{"formula": "L12 InPt3", "sg": "Pm-3m", "case": "Al at the Pt position (Al(Pt)), 1-in-24 replacement", "xc": "r2SCAN+SOC", "remark": "doubtful: it includes the strain energy of another functional's geometry", "substitution energy [eV]": -1.6}
{"formula": "Ba3Cu2Si4(1 1 0)", "sg": "C2/m", "case": "7.7 Å thick film", "xc": "PBEsol", "work function [eV]": 3.1}
{"formula": "InNaS4Zn2", "sg": "Cm", "xc": "MACE-MPA-0 (machine-learned potential)", "energy of formation [eV/atom]": -0.8}
{"formula": "MnCoGe", "sg": "P63/mmc", "case": "(10-10) surface, 10.4 Å film", "xc": "PBEsol", "net moment [μB/atom]": 1.1}
{"formula": "BeCdTe3Zn", "sg": "P3m1", "xc": "PBEsol", "bulk modulus [GPa]": 49}
{"formula": "Ga7AlAs7Sb", "sg": "R3m", "case": "neutral Ga vacancy (site 7 of 7), 48-atom cell, from the pure elements", "xc": "PBEsol", "defect formation energy [eV]": 3.0}
{"formula": "LaAlGe2", "sg": "P-3m1", "xc": "LDA", "density of states within about 0.4 eV of the Fermi level [states/eV per atom]": 0.324}
{"formula": "disodium hexatitanate (Na2Ti6O13)", "sg": "C2/m", "case": "neutral O monovacancy (V(O)) (site 2 of 7), supercell size: 42 atoms", "xc": "HSE06", "calculated widest gap near the Fermi level [eV]": 3.129, "net spin moment of the cell [μB]": 2, "largest spin moment on one atom [μB]": 0.461, "measured": "undoped Na2Ti6O13 (C2/m): band gap = 3.5 eV (powder)"}
{"formula": "AlCoMn2", "sg": "F-43m", "case": "Na at the Mn position (Na(Mn)) (next to 4 Co and 4 Mn), 1-in-16 replacement", "xc": "PBEsol", "remark": "doubtful: the moment doesn't fit the electron count, so bands are partly filled on this k-mesh", "net spin moment of the cell [μB]": 24.5, "largest spin moment on one atom [μB]": 2.440}
{"formula": "C5MoTi2Zr2", "sg": "R3m", "case": "neutral Ti on the Zr site (Ti(Zr)) (site 1 of 2), supercell size: 40 atoms", "xc": "HSEsol", "density of states within about 0.4 eV of the Fermi level [states/eV per atom]": 0.172}
{"formula": "triiron silicide (Fe3Si)", "sg": "Fm-3m", "case": "Be at the Si position (Be(Si)), 1-in-8 replacement", "xc": "PBEsol", "remark": "doubtful", "net spin moment of the cell [μB]": 38.66}
{"formula": "Pd7Ti", "sg": "C2/m", "case": "Au at the Pd position (Au(Pd)) (next to 12 Pd), 1-in-28 replacement", "xc": "MACE-MPA-0 (machine-learned potential)", "substitution energy [eV]": -0.2}